Computed values

1. ReUB$_3$ (space group P6$_3$/mmc), Zr$_{\mathrm{U}}$ center, site fraction 1/12: PET-OMat-S (machine-learned potential) substitution energy E$_{sub}$ -0.12 eV
2. Zn3N2 (space group Ia-3), Ga substituting for Zn, 1 in 24: GGA-PBEsol (remark: doubtful) substitution energy E$_{sub}$ 0.07 eV
3. CdMg$_3$S$_4$ (space group P$\bar{4}$3m), Te$_{\mathrm{S}}$ center, site fraction 1/16: DFT-LDA substitution energy E$_{sub}$ 1.37 eV
4. rhombohedral barium bismuthate, Cu$_{\mathrm{Bi}}$ center (site 2 of 2), site fraction 1/6: r²SCAN substitution energy E$_{sub}$ 1.92 eV
5. WTa$_2$HfSi$_2$ (space group Fmm2), Ge$_{\mathrm{Si}}$ center, site fraction 1/12: r²SCAN substitution energy E$_{sub}$ 0.80 eV
6. Al$_3$Ag$_2$La (space group P6/mmm), Y$_{\mathrm{La}}$ center, site fraction 1/9: r2SCAN-L (remark: doubtful: it includes the strain energy of another functional's geometry) substitution energy E$_{sub}$ 0.46 eV
7. two-layer pseudowollastonite (CaSiO3) (space group C2/c), Lu substituting for Ca (site 2 of 2), 1 in 6: HSE substitution energy E$_{sub}$ 2.15 eV
8. Ga7P6As (space group Cm), S substituting for P (site 4 of 6), 1 in 12: r²SCAN (remark: doubtful) substitution energy E$_{sub}$ 0.75 eV
9. Zn2TiO4 (space group P4322), Sn substituting for Zn (6-fold site), 1 in 8: r²SCAN substitution energy E$_{sub}$ 2.16 eV
10. Cu$_2$GeTe$_3$ (copper germanium telluride) (space group Cm), Pd$_{\mathrm{Cu}}$ center, site fraction 1/10: r2SCAN+SOC (remark: doubtful: it includes the strain energy of another functional's geometry) substitution energy E$_{sub}$ 0.07 eV
11. Bi$_2$MgO$_6$ (space group P4$_2$/mnm), W$_{\mathrm{Bi}}$ center, site fraction 1/8: r²SCAN substitution energy E$_{sub}$ -5.62 eV
12. M-type lutetium tantalate, Re$_{\mathrm{Lu}}$ center, site fraction 1/4: HSE substitution energy E$_{sub}$ 9.56 eV
13. Mg$_9$Ca$_2$Ba (space group C2/m), Cu$_{\mathrm{Mg}}$ center (site 2 of 3), site fraction 1/27: r²SCAN substitution energy E$_{sub}$ 0.43 eV
14. Sb$_2$AsS$_2$ (space group C2/m), Sn$_{\mathrm{As}}$ center, site fraction 1/6: HSE06+D3(BJ) (remark: doubtful: it includes the strain energy of another functional's geometry) substitution energy E$_{sub}$ 0.84 eV
15. AuAg2Sn (space group I-4m2), Cu substituting for Au, 1 in 8: PET-OMAD-S (machine-learned potential) (remark: doubtful: it relaxed to a cell whose proportions differ from the given one's by over 8%) substitution energy E$_{sub}$ 0.46 eV
16. NbZr$_4$HfN$_6$ (space group P3m1), H$_{\mathrm{N}}$ center (site 6 of 6), site fraction 1/18: r2SCAN+SOC substitution energy E$_{sub}$ 1.91 eV
17. MoCu5 (space group P4/mmm), Au substituting for Cu (site 2 of 3), 1 in 45: GGA-PBEsol substitution energy E$_{sub}$ -0.03 eV
18. InCuAgMg (space group F$\bar{4}$3m), Zn$_{\mathrm{In}}$ center, site fraction 1/8: PET-MAD-S 1.6 (machine-learned potential) substitution energy E$_{sub}$ 0.00 eV
19. Pb$_4$Ni$_3$La$_4$ (space group R3), Sr$_{\mathrm{La}}$ center (7-fold site), site fraction 1/12: optB88-vdW (remark: doubtful: it includes the strain energy of another functional's geometry) substitution energy E$_{sub}$ 0.19 eV
20. Ga$_3$InN$_2$As$_2$ (space group R3m), P$_{\mathrm{N}}$ center (next to 3 Ga and 1 In), site fraction 1/8: DFT-LDA (remark: doubtful: it includes the strain energy of another functional's geometry) substitution energy E$_{sub}$ -0.43 eV
21. OsHfP (space group P31m), Se$_{\mathrm{P}}$ center (next to 6 Hf and 3 Os), site fraction 1/9: MACE-MPA-0 (machine-learned potential) substitution energy E$_{sub}$ 1.85 eV
22. Cu$_2$CaO$_3$ (space group Pmmn), Bi$_{\mathrm{Ca}}$ center, site fraction 1/8: DFT-LDA (remark: doubtful: it includes the strain energy of another functional's geometry) substitution energy E$_{sub}$ 4.65 eV
23. Ni$_6$Pd (space group I4/mmm), Cd$_{\mathrm{Pd}}$ center, site fraction 1/5: r2SCAN+rVV10 (remark: doubtful: it includes the strain energy of another functional's geometry) substitution energy E$_{sub}$ 0.13 eV
24. Nb$_3$Te$_4$ (space group P6$_3$/m), Br$_{\mathrm{Te}}$ center (6-fold site), site fraction 1/16: AM05 (remark: doubtful: it includes the strain energy of another functional's geometry) substitution energy E$_{sub}$ 0.49 eV
25. wolframite-type gallium tantalate, Na$_{\mathrm{Ta}}$ center, site fraction 1/8: AM05 (remark: doubtful: it includes the strain energy of another functional's geometry) substitution energy E$_{sub}$ 12.88 eV
26. orthorhombic perovskite scandium aluminate, Pb$_{\mathrm{Sc}}$ center, site fraction 1/8: r2SCAN+rVV10 substitution energy E$_{sub}$ 8.33 eV
27. Sr2AlNbO6 (space group Fm-3m), Cu substituting for Nb, 1 in 4: vdW-DF-C09 (remark: doubtful: it includes the strain energy of another functional's geometry) substitution energy E$_{sub}$ 11.48 eV
28. NbTa$_2$HfC$_4$ (space group Pmm2), Zr$_{\mathrm{Ta}}$ center (site 2 of 2), site fraction 1/8: MACE-MPA-0 (machine-learned potential) substitution energy E$_{sub}$ -0.56 eV
29. Cu$_2$NiBa (space group R$\bar{3}$m), Zn$_{\mathrm{Cu}}$ center, site fraction 1/16: r²SCAN substitution energy E$_{sub}$ -0.38 eV
30. L12 TiCo3 (space group Pm-3m), Ta substituting for Ti, 1 in 8: OFR2 (remark: doubtful: it includes the strain energy of another functional's geometry) substitution energy E$_{sub}$ 0.19 eV
31. GaAuLa$_6$ (space group C2/m), In$_{\mathrm{Ga}}$ center, site fraction 1/4: MS1 (remark: doubtful: it includes the strain energy of another functional's geometry) substitution energy E$_{sub}$ 0.15 eV
32. SnSi$_2$N$_4$ (space group Cc), C$_{\mathrm{N}}$ center (site 2 of 4), site fraction 1/16: r²SCAN substitution energy E$_{sub}$ 2.77 eV